Calculated properties

Formula, Symmetry, Method, Magnetic moment [μB/atom]
PtBr2, R-3, r2SCAN+rVV10, 0.00
YbRhIn5, P4/mmm, r²SCAN, 0.00
anti-Ruddlesden-Popper Ba4Sb2O, -, r²SCAN, 0.00
SrCd2In2, I4/mmm, PBEsol, 0.00
YCoNi2B2, Cmmm, PBE, 0.00
TlAgO2, R-3m, r2SCAN+rVV10, 0.00
MnZn2P2, P-3m1, r2SCAN+rVV10, 0.00
RbPdH4, P4/mmm, r2SCAN+rVV10, 0.00
V2IrB2, Immm, r²SCAN, 0.00
Na3Be2(N3)N2, P2_1, r²SCAN, 0.00
magnesium tin nitride, Pna2_1, r²SCAN, 0.00
cubic Laves phase ytterbium dialuminide, -, r²SCAN, 0.00